crystal & symmetry & system & theory & remark & result \\
\hline
monoclinic HfO2 & P2_1/c, monoclinic & N interstitial (N_i), in its lowest form at each charge & HSE06 hybrid DFT & not checked against measurements & ΔE^f (q = +1, EF = Ev, hydrostatic, ΔV/V0 = -1.5%) 47 meV; ΔE^f (q = +1, EF = Ev, hydrostatic, ΔV/V0 = +1.5%) -52 meV; E_form(ε_biax = -2%) − E_form(ε_biax = 0), (001) plane, q = +1, EF = EV 183 meV; E_form(ε_biax = +2%) − E_form(ε_biax = 0), (001) plane, q = +1, EF = EV -169 meV; ΔEf (q = +1, EF = E_VBM) at -1% strain under uniaxial stress along [100] -5 meV; ΔEf (q = +1, EF = E_VBM) at +1% strain under uniaxial stress along [100] 5 meV \\
fluorite-type CoSi2 & - & vacant Co site (Va_Co) & GGA-PBEsol & not checked against measurements & formation energy change ΔE_form for a -1.5% hydrostatic change in cell volume -86 meV; formation energy change ΔE_form for a +1.5% hydrostatic change in cell volume 72 meV; formation energy shift under -2% in-plane biaxial strain on (001) -79 meV; formation energy shift under +2% in-plane biaxial strain on (001) 76 meV; strain-induced shift in formation energy, uniaxial stress along [100], ε = -1% -12 meV; strain-induced shift in formation energy, uniaxial stress along [100], ε = +1% 13 meV \\
hexagonal La2O3 & - & vacancy-Al pair (Va_O–Al_La), in its lowest form at each charge & HSE06 hybrid DFT & not checked against measurements & ΔEf (q = 0) at a hydrostatic volume change ΔV/V0 = -1.5% -21 meV; ΔEf (q = 0) at a hydrostatic volume change ΔV/V0 = +1.5% -5 meV; ΔE_form (-2% biaxial strain, (001) plane, q = 0) -460 meV; ΔE_form (+2% biaxial strain, (001) plane, q = 0) 255 meV; formation energy at -1% strain under [100] uniaxial stress relative to the unstrained crystal, charge state 0, energetically most favourable orientation -45 meV; formation energy at +1% strain under [100] uniaxial stress relative to the unstrained crystal, charge state 0, energetically most favourable orientation 18 meV \\
theta-Al2O3 & - & vacancy-Si pair (Va_Al–Si_Al), in its lowest form at each charge & HSE06 hybrid DFT & not checked against measurements & ΔE^f (q = -2, EF = Ev, hydrostatic, ΔV/V0 = -1.5%) -57 meV; ΔE^f (q = -2, EF = Ev, hydrostatic, ΔV/V0 = +1.5%) 42 meV; E_form(ε_biax = -2%) − E_form(ε_biax = 0), (001) plane, q = -2, EF = EV -388 meV; E_form(ε_biax = +2%) − E_form(ε_biax = 0), (001) plane, q = -2, EF = EV 240 meV; ΔEf (q = -2, EF = E_VBM) at -1% strain under uniaxial stress along [100] 79 meV; ΔEf (q = -2, EF = E_VBM) at +1% strain under uniaxial stress along [100] -91 meV \\
Ag & Fm-3m & Ga on Ag's site & GGA-PBEsol & this method missed its lab check & formation energy change ΔE_form for a -1.5% hydrostatic change in cell volume -9 meV; formation energy change ΔE_form for a +1.5% hydrostatic change in cell volume 8 meV; formation energy shift under -2% in-plane biaxial strain on (111) -26 meV; formation energy shift under +2% in-plane biaxial strain on (111) 8 meV; strain-induced shift in formation energy, uniaxial stress along [100], ε = -1% -2 meV; strain-induced shift in formation energy, uniaxial stress along [100], ε = +1% -1 meV \\
cubic GaP & - & H-vacancy pair (H_i–Va_Ga), in its lowest form at each charge & HSE06 hybrid DFT & not checked against measurements & ΔEf (q = 0) at a hydrostatic volume change ΔV/V0 = -1.5% -30 meV; ΔEf (q = 0) at a hydrostatic volume change ΔV/V0 = +1.5% 12 meV; formation energy shift for q = 0 under -2% in-plane biaxial strain on (001), energetically preferred orientation -111 meV; formation energy shift for q = 0 under +2% in-plane biaxial strain on (001), energetically preferred orientation -45 meV; formation energy at -1% strain under [110] uniaxial stress relative to the unstrained crystal, charge state 0, energetically most favourable orientation -35 meV; formation energy at +1% strain under [110] uniaxial stress relative to the unstrained crystal, charge state 0, energetically most favourable orientation -16 meV \\
wurtzite GaN & - & F interstitial (F_i), in its lowest form at each charge & HSE06 hybrid DFT & not checked against measurements & ΔE^f (q = +1, EF = Ev, hydrostatic, ΔV/V0 = -1.5%) 217 meV; ΔE^f (q = +1, EF = Ev, hydrostatic, ΔV/V0 = +1.5%) -210 meV; E_form(ε_biax = -2%) − E_form(ε_biax = 0), (001) plane, q = +1, EF = EV 201 meV; formation energy at -1% strain under [100] uniaxial stress relative to the unstrained crystal, charge state +1, energetically most favourable orientation, Fermi level at the valence band maximum 62 meV; formation energy at +1% strain under [100] uniaxial stress relative to the unstrained crystal, charge state +1, energetically most favourable orientation, Fermi level at the valence band maximum -11 meV \\
cubic BAs & - & boron–arsenic divacancy (Va_B–Va_As), in its lowest form at each charge & HSE06 hybrid DFT & not checked against measurements & ΔEf (q = 0) at a hydrostatic volume change ΔV/V0 = -1.5% -86 meV; ΔEf (q = 0) at a hydrostatic volume change ΔV/V0 = +1.5% 61 meV; formation energy shift for q = 0 under -2% in-plane biaxial strain on (001), energetically preferred orientation -280 meV; formation energy shift for q = 0 under +2% in-plane biaxial strain on (001), energetically preferred orientation 29 meV; formation energy at -1% strain under [110] uniaxial stress relative to the unstrained crystal, charge state 0, energetically most favourable orientation -91 meV; formation energy at +1% strain under [110] uniaxial stress relative to the unstrained crystal, charge state 0, energetically most favourable orientation -6 meV \\
Co & Fm-3m, cubic & substitutional Mn (Mn_Co) & RPBE & this method missed its lab check & formation energy change ΔE_form for a -1.5% hydrostatic change in cell volume 45 meV; formation energy change ΔE_form for a +1.5% hydrostatic change in cell volume -45 meV; formation energy shift under -2% in-plane biaxial strain on (111) 87 meV; formation energy shift under +2% in-plane biaxial strain on (111) -89 meV; strain-induced shift in formation energy, uniaxial stress along [100], ε = -1% 7 meV; strain-induced shift in formation energy, uniaxial stress along [100], ε = +1% -9 meV \\
L12 ScAl3 & - & Co substitutional on Al (Co_Al) & GGA-PBEsol & not checked against measurements & formation energy change ΔE_form for a -1.5% hydrostatic change in cell volume -58 meV; formation energy change ΔE_form for a +1.5% hydrostatic change in cell volume 57 meV; ΔEf at -2% biaxial strain in the (001) plane, lowest-energy defect orientation -154 meV; ΔEf at +2% biaxial strain in the (001) plane, lowest-energy defect orientation 65 meV; strain-induced shift in formation energy for the lowest-energy defect orientation, uniaxial stress along [100], -1% strain -43 meV; strain-induced shift in formation energy for the lowest-energy defect orientation, uniaxial stress along [100], +1% strain 15 meV \\
HfSiO4 & I4_1/amd, tetragonal & vacancy-F pair (Va_Si–F_O), in its lowest form at each charge & HSE06 hybrid DFT & not checked against measurements & ΔE^f (q = -3, EF = Ev, hydrostatic, ΔV/V0 = -1.5%) 199 meV; ΔE^f (q = -3, EF = Ev, hydrostatic, ΔV/V0 = +1.5%) -233 meV; E_form(ε_biax = -2%) − E_form(ε_biax = 0), (001) plane, q = -3, EF = EV 202 meV; E_form(ε_biax = +2%) − E_form(ε_biax = 0), (001) plane, q = -3, EF = EV -345 meV; formation energy at -1% strain under [100] uniaxial stress relative to the unstrained crystal, charge state -3, energetically most favourable orientation, Fermi level at the valence band maximum 42 meV; formation energy at +1% strain under [100] uniaxial stress relative to the unstrained crystal, charge state -3, energetically most favourable orientation, Fermi level at the valence band maximum -81 meV \\
alpha-quartz SiO2 & P3_221, trigonal & vacancy-N pair (Va_O–N_O), in its lowest form at each charge & HSE06 hybrid DFT & not checked against measurements & ΔE^f (q = -1, EF = Ev, hydrostatic, ΔV/V0 = -1.5%) -7 meV; ΔE^f (q = -1, EF = Ev, hydrostatic, ΔV/V0 = +1.5%) 5 meV; E_form(ε_biax = -2%) − E_form(ε_biax = 0), (001) plane, q = -1, EF = EV 8 meV; E_form(ε_biax = +2%) − E_form(ε_biax = 0), (001) plane, q = -1, EF = EV -14 meV; formation energy at -1% strain under [100] uniaxial stress relative to the unstrained crystal, charge state -1, energetically most favourable orientation, Fermi level at the valence band maximum -30 meV; formation energy at +1% strain under [100] uniaxial stress relative to the unstrained crystal, charge state -1, energetically most favourable orientation, Fermi level at the valence band maximum -42 meV \\
B2 NiAl & Pm-3m & Au on Al's site & GGA-PBEsol & not checked against measurements & formation energy change ΔE_form for a -1.5% hydrostatic change in cell volume 73 meV; formation energy change ΔE_form for a +1.5% hydrostatic change in cell volume -68 meV; formation energy shift under -2% in-plane biaxial strain on (001) 29 meV; formation energy shift under +2% in-plane biaxial strain on (001) -103 meV; strain-induced shift in formation energy, uniaxial stress along [100], ε = -1% 6 meV; strain-induced shift in formation energy, uniaxial stress along [100], ε = +1% -13 meV \\
cubic AlAs & - & vacant As site (Va_As), in its lowest form at each charge & HSE06 hybrid DFT & not checked against measurements & ΔE^f (q = -1, EF = Ev, hydrostatic, ΔV/V0 = -1.5%) -190 meV; ΔE^f (q = -1, EF = Ev, hydrostatic, ΔV/V0 = +1.5%) 170 meV; formation energy relative to the unstrained crystal at -2% biaxial strain in the (001) plane, most stable orientation, defect charge -1, Fermi energy at the valence band edge -751 meV; formation energy relative to the unstrained crystal at +2% biaxial strain in the (001) plane, most stable orientation, defect charge -1, Fermi energy at the valence band edge -77 meV; formation energy at -1% strain under [110] uniaxial stress relative to the unstrained crystal, charge state -1, energetically most favourable orientation, Fermi level at the valence band maximum -219 meV; formation energy at +1% strain under [110] uniaxial stress relative to the unstrained crystal, charge state -1, energetically most favourable orientation, Fermi level at the valence band maximum -20 meV \\
zinc-blende SiGe & - & silicon–germanium divacancy (Va_Si–Va_Ge), an ordered alloy, in its lowest form at each charge & HSE06 hybrid DFT & the spin is unsure; not checked against measurements & ΔE^f (q = -3, EF = Ev, hydrostatic, ΔV/V0 = -1.5%) -304 meV \\
β-Ga2O3 & C2/m, monoclinic & Au substitutional on Ga (Au_Ga), in its lowest form at each charge & HSE06 hybrid DFT & not checked against measurements & ΔEf (q = 0) at a hydrostatic volume change ΔV/V0 = -1.5% 146 meV; ΔEf (q = 0) at a hydrostatic volume change ΔV/V0 = +1.5% -142 meV; ΔE_form (-2% biaxial strain, (001) plane, q = 0) 284 meV; ΔE_form (+2% biaxial strain, (001) plane, q = 0) -304 meV; formation energy relative to the unstrained crystal at -1% strain under [100] uniaxial stress, defect charge 0 -16 meV; formation energy relative to the unstrained crystal at +1% strain under [100] uniaxial stress, defect charge 0 16 meV \\
cubic ZrN & - & Cl substitutional on N (Cl_N) & GGA-PBEsol & not checked against measurements & formation energy change ΔE_form for a -1.5% hydrostatic change in cell volume 271 meV; formation energy change ΔE_form for a +1.5% hydrostatic change in cell volume -269 meV; formation energy shift under -2% in-plane biaxial strain on (001) 608 meV; formation energy shift under +2% in-plane biaxial strain on (001) -550 meV; strain-induced shift in formation energy, uniaxial stress along [100], ε = -1% 126 meV; strain-induced shift in formation energy, uniaxial stress along [100], ε = +1% -118 meV \\
Cu & Fm-3m, cubic & substitutional Ru (Ru_Cu) & GGA-PBEsol & this method missed its lab check & formation energy change ΔE_form for a -1.5% hydrostatic change in cell volume 49 meV; formation energy change ΔE_form for a +1.5% hydrostatic change in cell volume -44 meV; formation energy shift under -2% in-plane biaxial strain on (111) 84 meV; formation energy shift under +2% in-plane biaxial strain on (111) -72 meV; strain-induced shift in formation energy, uniaxial stress along [100], ε = -1% 3 meV; strain-induced shift in formation energy, uniaxial stress along [100], ε = +1% -7 meV \\
Nb & Im-3m & Ti on Nb's site & GGA-PBEsol & this method makes the host too soft in shear; a doubtful electronic state; this method missed its lab check & formation energy change ΔE_form for a -1.5% hydrostatic change in cell volume -20 meV; formation energy change ΔE_form for a +1.5% hydrostatic change in cell volume 17 meV; formation energy shift under -2% in-plane biaxial strain on (110) -9 meV; formation energy shift under +2% in-plane biaxial strain on (110) 19 meV; strain-induced shift in formation energy, uniaxial stress along [100], ε = -1% -4 meV; strain-induced shift in formation energy, uniaxial stress along [100], ε = +1% 3 meV \\
B2 AlRu & - & Li substitutional on Ru (Li_Ru) & GGA-PBEsol & not checked against measurements & formation energy change ΔE_form for a -1.5% hydrostatic change in cell volume 24 meV; formation energy change ΔE_form for a +1.5% hydrostatic change in cell volume -33 meV; formation energy shift under -2% in-plane biaxial strain on (001) 7 meV; formation energy shift under +2% in-plane biaxial strain on (001) -65 meV; strain-induced shift in formation energy, uniaxial stress along [100], ε = -1% 4 meV; strain-induced shift in formation energy, uniaxial stress along [100], ε = +1% -10 meV \\
monoclinic ZrO2 & P2_1/c, monoclinic & vacant O site (Va_O), in its lowest form at each charge & HSE06 hybrid DFT & not checked against measurements & ΔE^f (q = +2, EF = Ev, hydrostatic, ΔV/V0 = -1.5%) 1 meV; ΔE^f (q = +2, EF = Ev, hydrostatic, ΔV/V0 = +1.5%) -30 meV; E_form(ε_biax = -2%) − E_form(ε_biax = 0), (001) plane, q = +2, EF = EV -224 meV; E_form(ε_biax = +2%) − E_form(ε_biax = 0), (001) plane, q = +2, EF = EV 25 meV; ΔEf (q = +2, EF = E_VBM) at -1% strain under uniaxial stress along [100] -43 meV; ΔEf (q = +2, EF = E_VBM) at +1% strain under uniaxial stress along [100] 36 meV \\
α-Ge & - & H-P pair (H_i–P_Ge), in its lowest form at each charge & HSE06 hybrid DFT & - & ΔEf (q = 0) at a hydrostatic volume change ΔV/V0 = -1.5% 12 meV; ΔEf (q = 0) at a hydrostatic volume change ΔV/V0 = +1.5% -14 meV; formation energy shift for q = 0 under -2% in-plane biaxial strain on (001), energetically preferred orientation 11 meV; formation energy shift for q = 0 under +2% in-plane biaxial strain on (001), energetically preferred orientation -33 meV; formation energy at -1% strain under [110] uniaxial stress relative to the unstrained crystal, charge state 0, energetically most favourable orientation -13 meV; formation energy at +1% strain under [110] uniaxial stress relative to the unstrained crystal, charge state 0, energetically most favourable orientation -26 meV \\
diamond cubic Si & Fd-3m & O on Si's site, in its lowest form at each charge & HSE06 hybrid DFT & - & ΔE^f (q = -1, EF = Ev, hydrostatic, ΔV/V0 = -1.5%) -117 meV; ΔE^f (q = -1, EF = Ev, hydrostatic, ΔV/V0 = +1.5%) 100 meV; formation energy relative to the unstrained crystal at +2% biaxial strain in the (001) plane, most stable orientation, defect charge -1, Fermi energy at the valence band edge -174 meV; formation energy at -1% strain under [110] uniaxial stress relative to the unstrained crystal, charge state -1, energetically most favourable orientation, Fermi level at the valence band maximum -246 meV; formation energy at +1% strain under [110] uniaxial stress relative to the unstrained crystal, charge state -1, energetically most favourable orientation, Fermi level at the valence band maximum -38 meV \\
ZnGaInO4 & P2/m, monoclinic & O-H pair (O_i–H_i), with its cations ordered, in its lowest form at each charge & HSE06 hybrid DFT & not checked against measurements & ΔE^f (q = +1, EF = Ev, hydrostatic, ΔV/V0 = -1.5%) 258 meV; ΔE^f (q = +1, EF = Ev, hydrostatic, ΔV/V0 = +1.5%) -250 meV; E_form(ε_biax = -2%) − E_form(ε_biax = 0), (001) plane, q = +1, EF = EV 11 meV; E_form(ε_biax = +2%) − E_form(ε_biax = 0), (001) plane, q = +1, EF = EV 22 meV; ΔEf (q = +1, EF = E_VBM) at -1% strain under uniaxial stress along [100] 39 meV; ΔEf (q = +1, EF = E_VBM) at +1% strain under uniaxial stress along [100] -38 meV \\
body-centered cubic Mo & - & substitutional Sn (Sn_Mo) & GGA-PBEsol & this method missed its lab check & formation energy change ΔE_form for a -1.5% hydrostatic change in cell volume 99 meV; formation energy change ΔE_form for a +1.5% hydrostatic change in cell volume -100 meV; formation energy shift under -2% in-plane biaxial strain on (110) 149 meV; formation energy shift under +2% in-plane biaxial strain on (110) -141 meV; strain-induced shift in formation energy, uniaxial stress along [100], ε = -1% 27 meV; strain-induced shift in formation energy, uniaxial stress along [100], ε = +1% -37 meV \\
4H-SiC & - & vacancy-O pair (Va_Si–O_C), in its lowest form at each charge & HSE06 hybrid DFT & not checked against measurements & ΔE^f (q = -1, EF = Ev, hydrostatic, ΔV/V0 = -1.5%) -8 meV; ΔE^f (q = -1, EF = Ev, hydrostatic, ΔV/V0 = +1.5%) -8 meV; E_form(ε_biax = -2%) − E_form(ε_biax = 0), (001) plane, q = -1, EF = EV -154 meV; E_form(ε_biax = +2%) − E_form(ε_biax = 0), (001) plane, q = -1, EF = EV -208 meV; formation energy at -1% strain under [100] uniaxial stress relative to the unstrained crystal, charge state -1, energetically most favourable orientation, Fermi level at the valence band maximum -130 meV; formation energy at +1% strain under [100] uniaxial stress relative to the unstrained crystal, charge state -1, energetically most favourable orientation, Fermi level at the valence band maximum -80 meV \\
Al & Fm-3m & Mn on Al's site & GGA-PBEsol & this method missed its lab check & formation energy change ΔE_form for a -1.5% hydrostatic change in cell volume -81 meV; formation energy change ΔE_form for a +1.5% hydrostatic change in cell volume 78 meV; formation energy shift under +2% in-plane biaxial strain on (111) 117 meV; strain-induced shift in formation energy, uniaxial stress along [100], ε = -1% -13 meV; strain-induced shift in formation energy, uniaxial stress along [100], ε = +1% 19 meV \\
diamond (C) & - & Mg-B pair (Mg_C–B_C), in its lowest form at each charge & HSE06 hybrid DFT & - & ΔE^f (q = +1, EF = Ev, hydrostatic, ΔV/V0 = -1.5%) 468 meV; ΔE^f (q = +1, EF = Ev, hydrostatic, ΔV/V0 = +1.5%) -463 meV; formation energy relative to the unstrained crystal at -2% biaxial strain in the (001) plane, most stable orientation, defect charge +1, Fermi energy at the valence band edge 1185 meV; formation energy relative to the unstrained crystal at +2% biaxial strain in the (001) plane, most stable orientation, defect charge +1, Fermi energy at the valence band edge -885 meV; formation energy at -1% strain under [110] uniaxial stress relative to the unstrained crystal, charge state +1, energetically most favourable orientation, Fermi level at the valence band maximum 314 meV; formation energy at +1% strain under [110] uniaxial stress relative to the unstrained crystal, charge state +1, energetically most favourable orientation, Fermi level at the valence band maximum -218 meV \\
beta-Si3N4 & - & As substitutional on N (As_N), in its lowest form at each charge & HSE06 hybrid DFT & not checked against measurements & ΔEf (q = 0) at a hydrostatic volume change ΔV/V0 = -1.5% 299 meV; ΔEf (q = 0) at a hydrostatic volume change ΔV/V0 = +1.5% -302 meV; ΔE_form (-2% biaxial strain, (001) plane, q = 0) 548 meV; ΔE_form (+2% biaxial strain, (001) plane, q = 0) -577 meV; formation energy at -1% strain under [100] uniaxial stress relative to the unstrained crystal, charge state 0, energetically most favourable orientation -84 meV; formation energy at +1% strain under [100] uniaxial stress relative to the unstrained crystal, charge state 0, energetically most favourable orientation -219 meV \\
wurtzite AlN & - & O interstitial (O_i), in its lowest form at each charge & HSE06 hybrid DFT & not checked against measurements & ΔE^f (q = -2, EF = Ev, hydrostatic, ΔV/V0 = -1.5%) 209 meV; ΔE^f (q = -2, EF = Ev, hydrostatic, ΔV/V0 = +1.5%) -211 meV; E_form(ε_biax = -2%) − E_form(ε_biax = 0), (001) plane, q = -2, EF = EV 735 meV; E_form(ε_biax = +2%) − E_form(ε_biax = 0), (001) plane, q = -2, EF = EV -777 meV; formation energy at -1% strain under [100] uniaxial stress relative to the unstrained crystal, charge state -2, energetically most favourable orientation, Fermi level at the valence band maximum 139 meV; formation energy at +1% strain under [100] uniaxial stress relative to the unstrained crystal, charge state -2, energetically most favourable orientation, Fermi level at the valence band maximum -144 meV \\
hcp Ru & P63/mmc & vanadium (V, which isn't a vacancy) on Ru's site & GGA-PBEsol & this method missed its lab check & formation energy change ΔE_form for a -1.5% hydrostatic change in cell volume -17 meV; formation energy change ΔE_form for a +1.5% hydrostatic change in cell volume 13 meV; formation energy shift under -2% in-plane biaxial strain on (001) -55 meV; formation energy shift under +2% in-plane biaxial strain on (001) 24 meV; strain-induced shift in formation energy, uniaxial stress along [100], ε = -1% -10 meV; strain-induced shift in formation energy, uniaxial stress along [100], ε = +1% 6 meV \\
BN & F-43m, cubic & N-on-B antisite defect (N_B), in its lowest form at each charge & HSE06 hybrid DFT & not checked against measurements & ΔE^f (q = +1, EF = Ev, hydrostatic, ΔV/V0 = -1.5%) 51 meV; ΔE^f (q = +1, EF = Ev, hydrostatic, ΔV/V0 = +1.5%) -52 meV; formation energy relative to the unstrained crystal at -2% biaxial strain in the (001) plane, most stable orientation, defect charge +1, Fermi energy at the valence band edge 202 meV; formation energy relative to the unstrained crystal at +2% biaxial strain in the (001) plane, most stable orientation, defect charge +1, Fermi energy at the valence band edge 65 meV; formation energy at -1% strain under [110] uniaxial stress relative to the unstrained crystal, charge state +1, energetically most favourable orientation, Fermi level at the valence band maximum 4 meV; formation energy at +1% strain under [110] uniaxial stress relative to the unstrained crystal, charge state +1, energetically most favourable orientation, Fermi level at the valence band maximum -57 meV \\